{"formula": "fluorine substituting for oxygen in amorphous InGaZnO₄ with a low density of 5.24 g/cm³", "case": "at an O site originally bonded to Ga at 1.86 Å, Ga at 1.90 Å, Zn at 2.03 Å, Zn at 2.27 Å, Fermi level at the conduction band minimum, against ½F2 and ½O2", "xc": "HSE06", "remark": "a learned potential made the glass; not checked against measurements; one site in one model", "formation energy (charge +1) [eV]": -0.13}
{"formula": "H/Si(001)-(2×1) (fully covered apart from the reacting sites)", "case": "band of the bend of SiH bonded to Ge and two Si (2 modes per cell) at the reacting site after the step GeH4(g) → GeH3* + H* (at the two atoms of one dimer (bare Si and bare Ge)), 2.4 nm² cell", "xc": "rev-vdW-DF2", "remark": "not checked against measurements; the product may have lower forms", "infrared intensity (per cell, field normal to the surface) [km/mol]": 0.6}
{"formula": "w-AlN", "case": "Al-site Ge, charge -1, atom: Al with 5 N at 1.95 to 2.05 Å, 4.7 Å from the defect", "xc": "r²SCAN", "Bader charge of Al (ground state) [e]": 2.43, "change in the Bader charge of Al (from the perfect crystal) [e]": 0.02}
{"formula": "dissociative (e,2e) reaction of gas-phase HfHF₃ leading to neutral HfHF₂ and the F⁺ ion", "xc": "ωB97M-V//ωB97X-D3(BJ)", "remark": "not checked against measurements", "thermochemical threshold energy at 0 K [eV]": 24.56}
{"formula": "carbon-doped oxide (SiCOH) with one CH3 for every three Si (amorphous Si₃₀C₁₀O₅₅H₃₀ model)", "case": "reaction Si-O + HCl → Si-Cl + H-O of one molecule with one Si-O bond, at one 1.65 Å bond picked for a low transition state, with the attacked Si bonded to 3 O and 1 C, and the leaving O to 2 Si at an angle of 122° to the bond", "xc": "r²SCAN+rVV10", "remark": "the glass is a bond-switching model; rough, as the saddle's unstable mode wasn't resolved", "zero-point correction to the transition-state energy (relative to the free gas and the empty glass) [eV]": 0.11}
{"formula": "Rh₂Si", "sg": "Pnma", "case": "jump of one matrix silicon atom into an adjacent vacant silicon site, 3.5 Å jump with fractional vector 0.45, -0.5, 0.21", "xc": "RPBE + a wind-force scattering model", "remark": "the same calculation in r2SCAN missed its lab check; its sign is often wrong in transition metals", "electron-wind coefficient K, the wind's effective charge times the resistivity (negative if pushed along the electron flow) (current along the jump) [μΩ cm]": 106}
{"formula": "Ni2B", "sg": "I4/mcm", "xc": "rev-vdW-DF2", "remark": "not checked against measurements", "formation energy [eV per atom]": -0.29, "lab value": "formation enthalpy -63.8 kJ/mol (tetragonal, 298 K)"}
{"formula": "O vacancy near the interface of SiO2 on Si(001) under 1.5% biaxial tension", "case": "2.7 Å into the amorphous SiO2 from interface 1, at a site bonded to 2 Si, Fermi level at the VBM of Si, against O2 molecules", "xc": "HSE06", "remark": "one site in one model; not converged with the cell's size; not checked against measurements", "formation energy (charge +2) [eV]": 8.73}
{"formula": "B4C", "sg": "Cm", "case": "interstitial Cr", "xc": "HSE06", "remark": "a lower state may be missing; less sure for a partly filled d or f shell; the host's gap may be too narrow; this method missed its lab check", "transition level above valence band (+2/+1) [eV]": 1.18, "transition level below conduction band (+2/+1) [eV]": 2.62, "transition level above valence band (+1/0) [eV]": 1.95, "transition level below conduction band (+1/0) [eV]": 1.85, "transition level above valence band (0/-1) [eV]": 2.91, "transition level below conduction band (0/-1) [eV]": 0.88}
{"formula": "the reaction PtO(acac)* → Pt(acac)* + O* on Pt(111)", "case": "acac: acetylacetonate", "xc": "RPBE//rev-vdW-DF2", "activation barrier from the adsorbed reactant [eV]": 0.10}
{"formula": "loss of one H atom from adsorbed HCHO to the Al/Co-terminated CoAl(110) surface, leaving HCO* and H*", "xc": "rev-vdW-DF2", "remark": "not checked against measurements", "reaction energy (each species adsorbed separately) [eV]": -0.49}
{"formula": "amorphous Si₂N₂O network", "case": "one He atom", "xc": "rev-vdW-DF2 on r²SCAN+rVV10 geometries", "remark": "not checked against measurements; a learned potential made the glass", "barrier to permeation (highest point of the easiest path through the glass, relative to the free gas, median over 5 cells) [eV]": 0.99, "barrier to diffusion (highest point of the easiest path through the glass, relative to the lowest site, median over 5 cells) [eV]": 0.89}
{"formula": "Ru interstitial in carbon-doped oxide (SiCOH) with CH3:Si = 2:3", "case": "charge -1, Fermi level at mid-gap, mean over cells' lowest sites", "xc": "r²SCAN+rVV10 on r²SCAN geometries", "remark": "not checked against measurements; the glass is a bond-switching model", "solution energy (against bulk Ru) [eV]": 5.99, "solution energy (against a free Ru atom) [eV]": -0.68}
{"formula": "gaseous BS", "case": "name: boron monosulfide", "xc": "binary-encounter-Bethe (BEB) theory on Hartree-Fock orbitals with an ωB97M-V threshold", "remark": "not checked against measurements", "peak total electron-impact ionization cross section [Å²]": 5.41, "electron energy at the peak of the ionization cross section [eV]": 62}
{"formula": "reaction Cu(CF3C(O)CC(CF3)O)(cod)* → Cu(cod)* + CF3C(O)CC(CF3)O* on Al-terminated θ-CuAl2(001)", "case": "cod: 1,5-cyclooctadiene", "xc": "harmonic transition-state theory on rev-vdW-DF2", "remark": "this method missed its lab check on barriers; the barrier may be far too high, as the path may not begin at the reactant's lowest pose", "log10 of the forward rate constant in s⁻¹ (200 °C)": 9.2, "log10 of the forward rate constant in s⁻¹ (300 °C)": 10.3, "log10 of the forward rate constant in s⁻¹ (400 °C)": 11.0, "log10 of the backward rate constant in s⁻¹ (300 °C, per site at unit coverages)": 3.9}
{"formula": "free pair of neutral tungsten and lead atoms", "case": "lowest electronic state found, spin-unrestricted", "xc": "scalar-relativistic r²SCAN", "expectation value of S² (0.45 Å apart)": 2.01, "expectation value of S² (0.5 Å apart)": 0.00, "expectation value of S² (0.6 Å apart)": 0.00, "expectation value of S² (0.7 Å apart)": 0.00, "expectation value of S² (0.8 Å apart)": 0.00, "expectation value of S² (0.9 Å apart)": 0.00}